First-principles data

HSE06 predicts that a neutral C vacancy (site 4 of 6) in Hf7TaC6N2 [Cm] (48-atom cell) has a density of electronic states g(E) within roughly 0.4 eV on either side of the Fermi level of 0.157 states/eV per atom.
r2SCAN+SOC gives RuCu2O5 [C2/m] a density of electronic states g(E) within roughly 0.4 eV on either side of the Fermi level of 0.565 states/eV per atom.
HSE06 predicts that Si_Al in strontium aluminum tin oxide (Sr3Al2SnO9) [#164] (x_Si = 16.7%) (remark: doubtful: the average over energy may be far from the value at the Fermi level itself, and can even change the other way) has a density of electronic states g(E) within roughly 0.4 eV on either side of the Fermi level of 0.385 states/eV per atom.
r²SCAN gives C substituting for B in Sc2NbB6 [P6/mmm] (16.7% C) (remark: doubtful: the average over energy may be far from the value at the Fermi level itself, and can even change the other way) a density of electronic states g(E) within roughly 0.4 eV on either side of the Fermi level of 0.128 states/eV per atom.
r²SCAN predicts that W_Ta (14-fold site) in Ta-Cu compound Ta3Cu2 [#139] (x_W = 6.67%) has a density of electronic states g(E) within roughly 0.4 eV on either side of the Fermi level of 0.506 states/eV per atom.
HSE06 predicts that Cr3N2 [R-3c] has a density of electronic states g(E) within roughly 0.4 eV on either side of the Fermi level of 0.603 states/eV per atom.
r2SCAN-L gives Se_In^0 in In2TeSe [#166] (28 atoms/cell) a density of electronic states g(E) within roughly 0.4 eV on either side of the Fermi level of 0.422 states/eV per atom.
HSE12s predicts that Cl_Se in scandium copper selenide (Sc2CuSe4) [#141] (on 1 of 16 sublattice sites) has a density of electronic states g(E) within roughly 0.4 eV on either side of the Fermi level of 0.337 states/eV per atom.
r2SCAN+D3(BJ) predicts that HfTe2Se [#6] has a density of electronic states g(E) within roughly 0.4 eV on either side of the Fermi level of 0.222 states/eV per atom, an isotropic shear modulus μ (Hill approximation) of 18.61 GPa, a polycrystalline Young's modulus (Hill) of 47.10 GPa, a highest Γ-point phonon frequency of the simulation cell of 237.6 cm^-1, a mixing enthalpy with respect to P-1 HfTe3 and P-1 HfSe3 of 18.49 meV atom⁻¹ and a VRH Poisson's ratio of 0.266.
LDA gives NbMo3Se4Te4 [#156] a density of electronic states g(E) within roughly 0.4 eV on either side of the Fermi level of 0.353 states/eV per atom.
MN12-L gives Li_Nb in niobium oxide (NbO) [#221] (x_Li = 16.7%) a density of electronic states g(E) within roughly 0.4 eV on either side of the Fermi level of 0.381 states/eV per atom.
r²SCAN gives Vac_W^0 (site 3 of 3) in vanadium tungsten nitride (VW5N6) [#187] (48 atoms/cell) a density of electronic states g(E) within roughly 0.4 eV on either side of the Fermi level of 0.385 states/eV per atom.
PBEsol gives the Li-Au compound Li3Au8 [#12] a density of electronic states g(E) within roughly 0.4 eV on either side of the Fermi level of 0.258 states/eV per atom.
PBEsol predicts that an isolated sheet of zirconium vanadium telluride (ZrVTe4) has a density of electronic states g(E) within roughly 0.4 eV on either side of the Fermi level of 0.649 states/eV per atom, a spin polarisation of the electronic states near the Fermi level of 40.21 % and a max. atomic spin moment m_s of 1.394 Bohr magnetons.
HSE06 predicts that V_F^0 (site 3 of 5) in palladium fluoride (Pd2F5) [#2] (28 atoms/cell) (remark: doubtful: the result may owe much to the strain of another method's geometry) has a density of electronic states g(E) within roughly 0.4 eV on either side of the Fermi level of 0.187 states/eV per atom.
r²SCAN gives O_B in terbium ruthenium boride (TbRu3B2) [#191] (x_O = 8.33%) a density of electronic states g(E) within roughly 0.4 eV on either side of the Fermi level of 0.729 states/eV per atom, a spin polarisation of the electronic states near the Fermi level of -10.83 %, a M_tot per cell of 34.37 Bohr magnetons and a max. atomic spin moment m_s of 5.905 Bohr magnetons.